Simulation summary

When Ni substituting for Al in corundum (alumina) (charge -1, spin 1, about C3 symmetry, nucleus: Al with 6 O at 1.81 to 1.99 Å, 3.21 Å from the atom with the most spin, mean of 3 alike) is calculated with DD-PBE0 on HSE06 geometries, the ²⁷Al C_Q is -3.89 MHz and the net spin within the atom's Voronoi cell is 0.000 electrons. When an In atom (bonded to 5 O; to 6 O without the defect; 2.19 Å from the defect) at an O vacancy (charge 0; the missing O was bonded to 1 In and 2 Ga; nearest metals Ga at 1.5 Å, Ga at 1.7 Å, In at 2.2 Å, Ga at 3.5 Å and Ga at 3.6 Å) in a-InGaO (In:Ga = 1:5) is calculated with r²SCAN (remark: such values missed their lab check, which had only other elements; a learned potential made the glass), the ¹¹⁵In NQCC (C_Q) is -185 MHz and the quadrupolar asymmetry parameter η_Q is 0.35. We ran HSE06 on r2SCAN geometries on an In atom (bonded to 6 O; 3.79 Å from the defect) at an O vacancy holding one H (charge +1; as H on metal; the missing O was bonded to 2 Ga; nearest metals Ga at 1.8 Å, Ga at 2.4 Å, Zn at 2.7 Å, Ga at 2.9 Å and Zn at 3.0 Å) in a-InGaZnO (In:Ga:Zn = 1:4:1) (remark: such values missed their lab check, which had only other elements; a learned potential made the glass) and found that its ¹¹⁵In NQCC (C_Q) is 104 MHz. We ran RPBE on r2SCAN geometries on Li at an W site in a-Ta₄₀W₃₅Si₂₅ (mean across local environments, one per site) (remark: not checked against measurements; a learned potential made the glass; only 1 site gave a value; sites were chosen for an easy hop of the host's atom) and found that its energy gained on bringing a W vacancy from far away to a neighbouring site is 0.04 eV, its E_m into a neighbouring V_W is 1.27 eV and its activation energy of the vacancy hop relative to that of W itself (difference in barriers minus vacancy binding) is -1.36 eV. When the etch step (*Si)3Si(OH) + HCl(g) → (*Si)3SiCl + H2O(g) (HCl replacing OH) on Si(111), with one OH on each top Si atom (1.15 nm² cell) is calculated with RPBE//r2SCAN+rVV10 (remark: r2SCAN+rVV10 missed its lab check on barriers; a higher saddle may lie on the way; the saddle covers only a later part of the step), the activation energy E_a with respect to the adsorbed reactant state is 0.84 eV. When Hf substituting for Sb in orthorhombic antimony selenide (Wyckoff position 4c, coordinated by 5 Se at an average distance of 2.84 Å) is calculated with HSE06 (remark: this method missed its lab check), the maximum stable charge state is 1 e and the lowest thermodynamically stable charge state is -1 e. When Ni(CH₂CHCH₂)₂(g) + 12 N₂O(g) → Ni(s) + 6 CO₂(g) + 5 H₂(g) + 12 N₂(g) is calculated with optB88-vdW//rev-vdW-DF2 (remark: this method missed its lab check, putting depositions too far uphill), the ZPE-uncorrected reaction energy (electronic energies only) is -29.00 eV, the reaction free energy at 200 °C with each gas at 1 bar is -36.77 eV, the reaction free energy at 300 °C with each gas at 1 bar is -38.11 eV and the reaction free energy at 400 °C with each gas at 1 bar is -39.49 eV. When the gas-phase dissociation PdCpH → PdH + Cp is calculated with CCSD(T)//ωB97X-D3(BJ) (remark: not checked against measurements), the bond cleavage energy at 0 K is 2.23 eV. When an Al–Al defect pair (Al_Si–Al_Si) in 4H-silicon carbide (P6₃mc) (Si(h)–Si(h) pair, M = 1 μB (q = -1), M = 0 μB (q = -2)) is calculated with HSE06 + one-dimensional multiphonon theory (remark: the pair isn't bound at some charges; from an extrapolated curve; near or past the s-wave limit, so it only shows fast capture; such values missed their lab check badly, and real capture can be far faster), the σ_p (direct multiphonon, 300 K, q = -2) is 2.6e-14 cm², the σ_p (direct multiphonon, 150 K, q = -2) is 4.3e-14 cm², the σ_p (direct multiphonon, 450 K, q = -2) is 2.4e-14 cm², the direct multiphonon hole capture coefficient at 300 K for the defect in charge state -2 is 2.3e-07 cm³/s and the activation energy of the hole capture cross section near 300 K for charge state -2 is -0.01 eV. We ran transition-state theory on rev-vdW-DF2//r2SCAN+rVV10 on the reaction AsH3(g) → AsH2* + H* (dissociative adsorption; AsH2 goes to the Ga atom and H to the Bi atom) at two bonded surface atoms (bare Ga and bare Bi) on clean GaAs(110) (1.35 nm² cell) (remark: r2SCAN+rVV10 missed its lab check on barriers) and found that its decadic logarithm of the rate per available site in 1/s, from the gas phase over the barrier, at 1 Torr and 400 °C is -0.9, its decadic logarithm of the rate per available site in 1/s, from the gas phase over the barrier, at 1 Torr and 550 °C is -0.2, its decadic logarithm of the rate per available site in 1/s, from the gas phase over the barrier, at 1 Torr and 700 °C is 0.3, its lg(k/s⁻¹), adsorbed state → TS, at 400 °C is 6.3, its lg(k/s⁻¹), adsorbed state → TS, at 550 °C is 7.5 and its lg(k/s⁻¹), adsorbed state → TS, at 700 °C is 8.3. When As substituting for N in w-aluminum nitride (total magnetic moment 2 μB for q = +2 and 1 μB for q = +1) is calculated with HSE06 + one-dimensional multiphonon theory (remark: the spin is unsure; other routes probably dominate; such values missed their lab check badly, and real capture can be far faster), the σ_p (direct multiphonon, 300 K, q = +1) is 6.5e-21 cm², the σ_p (direct multiphonon, 150 K, q = +1) is 8.9e-22 cm², the σ_p (direct multiphonon, 450 K, q = +1) is 1.5e-20 cm², the direct multiphonon hole capture coefficient at 300 K for the defect in charge state +1 is 6e-14 cm³/s and the activation energy of the hole capture cross section near 300 K for charge state +1 is 0.06 eV. We ran r2SCAN+rVV10 on rev-vdW-DF2 geometries on an ordered monolayer of the carboxylic acid C7H5F9O2 (R-COOH → RCOO* + ½ H2, R = 1H,1H,2H,2H-perfluorohexyl) on clean Rh(111) (remark: this kind of calculation missed its lab check) and found that its packing density with the lowest energy per molecule among 2.3, 2.68 and 3.22 is 3.22 molecules/nm². We ran ωB97X-D3(BJ) on the vapor-phase conversion of AlH(CH₃)Cl and SiH₄ into AlH₂Cl and SiH₃CH₃ by exchange of ligands and found that its newly formed Al–H bond distance in product 1 is 1.57 Å, its Mayer's bond order for the new aluminum-hydrogen bond in the first-listed product is 0.95, its Hirshfeld charge of Al in the first product is 0.52 e, its Si-C distance (new bond, second product) is 1.87 Å, its Mayer bond order of the new Si-C bond in the second product is 1.10 and its Hirshfeld charge on Si in the second product is 0.31 e. We ran r²SCAN on zirconium nitride (Fm-3m) ([111] tensile test at a constant confining pressure of 4 GPa, other stresses relaxed, stress and strain measured from the hydrostatically compressed state) and found that its transverse strain along [1-10] at 1% tensile strain is -0.3 %, its transverse strain along [1-10] at 2.5% tensile strain is -0.7 %, its transverse strain along [1-10] at 5% tensile strain is -1.4 %, its transverse strain along [1-10] at 7.5% tensile strain is -2.0 %, its transverse strain along [1-10] at 10% tensile strain is -2.5 % and its transverse strain along [1-10] at 12.5% tensile strain is -3.0 %. We ran DD-r2SCAN on a Be–O defect pair (Be_C–O_C) in diamond (carbon) (total magnetic moment 0 μB for q = 0 and 1 μB for q = -1) and found that its acceptor ionization energy (0/-) is 2.23 eV and its (0/-) CTL below the CBM is 3.35 eV. We ran r²SCAN on a Si dangling bond (backed by three Si) near the interface of SiO2 on Si(001) (model 3) (0.8 Å into the Si from interface 2, total charge 0, reaction: Si• + H2O → Si-OH + H) (remark: one path at one site in one model; the bonds that change differ from those named; the released atom ends up bonded, not free; an end point may not be fully relaxed; the path dips below its end; the products have a lower arrangement; not checked against measurements) and found that its reverse barrier is 0.82 eV. When the reaction H2S(g) → SH* + H* (dissociative adsorption; SH goes to the Al atom and H to the As atom) at two bonded surface atoms (bare Al and bare As) on clean AlAs(110) surface (1.36 nm² surface cell) is calculated with r2SCAN+rVV10, the change in zero-point energy from the adsorbed initial state to the transition state is -0.10 eV, the ΔE_ZPE of the TS, referenced to infinitely separated reactants is -0.03 eV, the ZPE correction to E_ads (before reaction) is 0.07 eV and the ZPE correction to the reaction energy, separated reactants to product is 0.04 eV. When an O vacancy with Mg in place of Hf beside it near the interface of monoclinic HfO2(001) on amorphous SiO2 (interface 1, 0.2 Å deep in the monoclinic HfO₂) is calculated with HSE06 (remark: one site in one model; shallow levels aren't counted; the defect moves or rebonds away from this site; a nearby site is lower; a lower state of another sort isn't counted), the thermodynamically stable charge state at E_F = E_VBM of monoclinic HfO₂ is 2 e and the lowest-energy charge state with E_F at the CBM of monoclinic HfO₂ is -2 e. We ran r²SCAN on an O atom (bonded to 4 Zn; 3.19 Å from the defect) at an O vacancy holding one H (charge +1; as H on metal; the missing O was bonded to 1 In and 2 Zn; nearest metals Zn at 1.7 Å, Zn at 1.9 Å, In at 2.2 Å, Zn at 3.3 Å and Zn at 3.5 Å) in a-InZnO (In:Zn = 1:1) (remark: such values missed their lab check; a learned potential made the glass) and found that its ¹⁷O quadrupolar coupling constant C_Q is -2.41 MHz and its quadrupolar asymmetry parameter η_Q is 0.81. We ran PBEsol on a lone Mn adatom on 3% biaxially compressed Al(111) (remark: not checked against measurements) and found that its minimum activation energy for surface diffusion by hopping is 0.034 eV. When H substituting for P in ordered Ga₀.₇₅Al₀.₂₅P (P-43m) (ordered alloy) is calculated with HSE06, the minimum H–Ga interatomic distance in charge state -2 is 1.59 Å and the distance of the H atom from the lattice site, charge -2 is 1.05 Å. When Pt substituting for Ga in zinc-blende gallium phosphide is calculated with DD-RSH-CAM (remark: spin-orbit coupling matters here, and is left out; less sure for a partly filled d or f shell; a charge may not be stable), the (2-/3-) CTL above the VBM is 2.27 eV and the (2-/3-) CTL below the CBM is 0.04 eV. When Se site substituted by NO in free-standing 2D 1T-PtSe₂ is calculated with dielectric-dependent range-separated hybrid r2SCAN (remark: such values missed their lab check), the (+/0) CTL above the VBM is 0.38 eV, the donor ionization energy (+/0) is 2.09 eV and the vacuum-referenced (+1/0) charge transition level is -6.06 eV. When the aqueous cleavage of the Si-O bond of SiF-O at a corner of the prism Si6O9, on the edge between its two triangles, whose other corners bear H (a cluster model of SiO2) by HF2⁻ (1 M etchant, 3 more waters treated explicitly, associative channel) is calculated with PBE0-D3(BJ)/SMD//B3LYP-D4 (remark: this method missed its lab check), the activation free energy at 25 °C (largest rise from the reactants or any earlier minimum) is 45.6 kJ/mol and the decadic logarithm of the Eyring–Polanyi rate per bond in s⁻¹ at 25 °C with etchant at 1 mol dm⁻³ is 4.8.